DFT results

Q: What does DFT (r2SCAN) give for an In atom (bonded to 5 O; to 6 O without the defect; 3.14 Å from the defect) at interstitial H (charge -1; as H on metal; nearest metals Zn at 1.7 Å, Zn at 1.9 Å, In at 2.3 Å, Zn at 2.5 Å and Zn at 3.1 Å) in a-InGaZnO (In:Ga:Zn = 5:1:6) (remark: such values missed their lab check, which had only other elements; a learned potential made the glass; usually not the lowest form at this charge; includes a lasting rearrangement of the glass)?
A: The ¹¹⁵In quadrupole coupling C_Q (eQV_zz/h) is 193 MHz and the EFG tensor asymmetry is 0.73.

Task: estimate the LAK on r²SCAN geometries result for an In atom (bonded to 5 O; 4.00 Å from the defect) at an O vacancy (charge 0; the missing O was bonded to 2 In, 1 Ga and 1 Zn; nearest metals In at 1.9 Å, Ga at 2.2 Å, Zn at 2.4 Å, In at 2.8 Å and Ga at 3.5 Å) in amorphous In-Ga-Zn oxide (In:Ga:Zn = 2:3:1) (remark: such values missed their lab check, which had only other elements; a learned potential made the glass).
Answer: ¹¹⁵In quadrupole coupling C_Q (eQV_zz/h) 161 MHz

Q: What does r²SCAN with semicore states give for an In atom (bonded to 5 O at 2.06 to 2.24 Å) in a-InGaZnO (In:Ga:Zn = 1:1:4) (defect-free, quenched sample 5) (remark: such values missed their lab check, which had only other elements; a learned potential made the glass)?
A: The ¹¹⁵In quadrupole coupling C_Q (eQV_zz/h) is -208 MHz.

Q: What does DFT (r2SCAN) give for an In atom (bonded to 6 O; 3.97 Å from the defect) at an O vacancy (charge +2; the missing O was bonded to 2 In and 2 Ga; nearest metals In at 2.1 Å, Ga at 2.2 Å, In at 2.2 Å, Ga at 2.5 Å and Ga at 3.7 Å) in amorphous indium-gallium oxide (2:1 In:Ga) (remark: such values missed their lab check, which had only other elements; a learned potential made the glass)?
A: The ¹¹⁵In quadrupole coupling C_Q (eQV_zz/h) is -153 MHz and the EFG tensor asymmetry is 0.83.